[r2SCAN+rVV10] gallium rhodium oxide GaRhO3 (Cmc21): electrons per atom (filled shells, O 2p) = 4.9, band centre from the valence band top (filled shells, O 2p) = -4.63 eV
[r2SCAN+rVV10] Ba2OS (Pnma): electrons per atom (filled shells, Ba 5p) = 6.0, band centre from the valence band top (filled shells, Ba 5p) = -11.19 eV, electrons per atom (filled shells, O 2p) = 5.4, band centre from the valence band top (filled shells, O 2p) = -0.85 eV, electrons per atom (filled shells, S 3p) = 5.4, band centre from the valence band top (filled shells, S 3p) = -0.75 eV
[r2SCAN+rVV10] yttrium nickel telluride Y3NiTe (C2/m): electrons per atom (filled shells, Y 4d) = 2.1, band centre from the Fermi level (filled shells, Y 4d) = -1.79 eV, electrons per atom (filled shells, Ni 3d) = 8.8, band centre from the Fermi level (filled shells, Ni 3d) = -2.06 eV, electrons per atom (filled shells, Te 5s) = 1.7, band centre from the Fermi level (filled shells, Te 5s) = -12.40 eV
[r²SCAN] Ag-Zn-Ga compound Ag8ZnGa2 (C2/m): electrons per atom (filled shells, Ag 4d) = 9.8, band centre from the Fermi level (filled shells, Ag 4d) = -5.12 eV, electrons per atom (filled shells, Zn 3d) = 10, band centre from the Fermi level (filled shells, Zn 3d) = -7.71 eV, electrons per atom (filled shells, Ga 4s) = 1.4, band centre from the Fermi level (filled shells, Ga 4s) = -6.33 eV